compound, symmetry, case, method, remark, result
C2CrHf, R-3m, -, MACE-MPA-0 (machine-learned potential), -, elastic constant C44 200.6 GPa; Poisson's ratio (Hill average) 0.250; longitudinal speed of sound in a polycrystal 6.808 km/s; transverse speed of sound in a polycrystal 3.929 km/s; elastic Debye temperature 599.5 K
arsenopyrite iron arsenic sulfide, -, under biaxial strain of -1.5% in the (100) plane, PBE, doubtful, longest distance from S to its first shell of neighbours 2.385 Å; strain normal to the (100) plane 0.494 %